First-principles data

We ran MACE-MPA-0 (machine-learned potential) on monoclinic Lu₃GeS₂ in C2/c and found that its GH is 51.72 GPa, its Hill-averaged Young's modulus is 129.6 GPa, its isotropic Poisson ratio (VRH) is 0.253, its vL (polycrystal) is 4.245 km/s, its transverse acoustic velocity vT in polycrystalline form is 2.441 km/s and its Debye temperature derived from elastic moduli is 292.1 K. We ran PET-OMat-S (machine-learned potential) on tetragonal Ti₅Mn₃ in P4/mmm and found that its GH is 35.25 GPa, its Hill-averaged Young's modulus is 97.34 GPa, its elastic constant C11 is 261.7 GPa, its elastic constant C12 is 85.05 GPa, its elastic constant C13 is 85.21 GPa and its elastic constant C33 is 198.7 GPa. When orthorhombic MnFe₂In₃ in Cmmm is calculated with PET-OMat-S (machine-learned potential), the GH is 34.08 GPa, the Hill-averaged Young's modulus is 88.68 GPa, the isotropic Poisson ratio (VRH) is 0.301, the vL (polycrystal) is 3.803 km/s, the transverse acoustic velocity vT in polycrystalline form is 2.028 km/s and the Debye temperature derived from elastic moduli is 262.0 K. When ZnCuAg3 in Cm is calculated with PET-MAD-S 1.6 (machine-learned potential), the GH is 28.21 GPa, the Hill-averaged Young's modulus is 77.10 GPa, the isotropic Poisson ratio (VRH) is 0.367, the vL (polycrystal) is 3.717 km/s, the transverse acoustic velocity vT in polycrystalline form is 1.706 km/s and the Debye temperature derived from elastic moduli is 229.5 K. When tetragonal ScRu₂Sb₂ in I4/mmm is calculated with PET-MAD-S 1.6 (machine-learned potential), the GH is 27.98 GPa, the Hill-averaged Young's modulus is 78.33 GPa, the elastic constant C11 is 166.9 GPa, the elastic constant C12 is 126.3 GPa, the elastic constant C13 is 91.00 GPa and the elastic constant C33 is 220.1 GPa. When rhombohedral CuNi₂IO₆ in R3 is calculated with DFT (r2SCAN) (remark: doubtful), the GH is 36.33 GPa, the Hill-averaged Young's modulus is 101.4 GPa, the elastic constant C11 is 255.0 GPa, the elastic constant C12 is 145.1 GPa, the elastic constant C13 is 110.2 GPa and the elastic constant C33 is 228.8 GPa. When NaLiZnSe2 in P3m1 is calculated with SevenNet-0+D3(BJ) (machine-learned potential), the GH is 17.37 GPa, the Hill-averaged Young's modulus is 44.83 GPa, the elastic constant C11 is 68.05 GPa, the elastic constant C12 is 30.49 GPa, the elastic constant C13 is 21.41 GPa and the elastic constant C33 is 46.88 GPa. We ran MACE-MPA-0 (machine-learned potential) on cubic Co₇Ag in Fm3̄m and found that its GH is 87.82 GPa, its Hill-averaged Young's modulus is 226.8 GPa, its elastic constant C11 is 252.8 GPa, its elastic constant C12 is 145.4 GPa, its elastic constant C44 is 122.1 GPa and its isotropic Poisson ratio (VRH) is 0.291. When tetragonal Cr₃FeCo₄ in I4/mmm is calculated with PET-OMat-S (machine-learned potential), the GH is 126.1 GPa, the Hill-averaged Young's modulus is 295.8 GPa, the isotropic Poisson ratio (VRH) is 0.173, the vL (polycrystal) is 6.115 km/s, the transverse acoustic velocity vT in polycrystalline form is 3.847 km/s and the Debye temperature derived from elastic moduli is 568.6 K. When tetragonal Hf₈FeCoZn₂ in I4/mmm is calculated with PET-OMat-S (machine-learned potential), the GH is 49.22 GPa, the Hill-averaged Young's modulus is 129.2 GPa, the elastic constant C11 is 168.7 GPa, the elastic constant C12 is 96.42 GPa, the elastic constant C13 is 89.28 GPa and the elastic constant C33 is 149.8 GPa. We ran MACE-MPA-0 (machine-learned potential) on monoclinic Cr₃Co₇ in C2/m and found that its GH is 116.1 GPa, its Hill-averaged Young's modulus is 291.9 GPa, its isotropic Poisson ratio (VRH) is 0.258, its vL (polycrystal) is 6.391 km/s, its transverse acoustic velocity vT in polycrystalline form is 3.653 km/s and its Debye temperature derived from elastic moduli is 545.8 K. When tetragonal CoRu₈ in I4/mmm is calculated with GFN1-xTB (tight binding), the GH is 138.3 GPa, the Hill-averaged Young's modulus is 342.2 GPa, the elastic constant C11 is 415.1 GPa, the elastic constant C12 is 78.38 GPa, the elastic constant C13 is 156.2 GPa and the elastic constant C33 is 342.7 GPa.